First-principles data

## Pb6SSeTe4 (space group Cm)
GFN1-xTB (tight binding) results
bulk modulus B$_{0}$: 74 GPa